Formula & Symmetry & System & Theory & Remark & Mean Fermi velocity [10⁵ m/s] & Mean in-plane stress, positive in tension [GPa] \\
\hline
trigonal IrCu$_2$ & P$\bar{3}$m1, trigonal & -4.5% biaxial strain in the (0001) plane & DFT (PBEsol) & doubtful & 5.700 & -30.36 \\